Formula; Space group; System; Functional; Result
rhombohedral WLaN3; -; -; r2SCAN meta-GGA; atomic volume 13.0 Å³ per atom
(114)-oriented SnZn2SiP4 surface; I-4; -; r2SCAN+rVV10; γ_surf 1.14 J/m^2
LaBiO3; R3c; interstitial N; the study of a defect (r2SCAN, against HSE06's band edges); "E_form (mid-gap Fermi level, growth conditions favoring the defect) 3.98 eV; ΔE_f of the interstitial (E_F at mid-gap, μ of the pure element) 2.95 eV"
GdNa3Br6; P21/c; -; r2SCAN+rVV10; atomic volume 28.9 Å³ per atom
Be7Cd24LiSe32; P-43m; -; r2SCAN+rVV10; "density 5.42 g/cm³; energy above the lowest-energy combination of other phases 46 meV/atom; cohesive energy of the solid 3.03 eV/atom; density of states at the Fermi energy 0.25 per eV per atom"
Al2Ca4Si2O11; C2; -; r2SCAN meta-GGA; "density 3.63 g/cm³; energy above the lowest-energy combination of other phases 35 meV/atom; cohesive energy of the solid 6.23 eV/atom"
(100)-oriented AlGa2N3 surface; Imm2; -; r2SCAN+rVV10; γ_surf 2.42 J/m^2
K2GeSe4; P21/c; neutral V_Se defect; r2SCAN+rVV10; vacancy-induced Δμ_tot 0.00 μ_B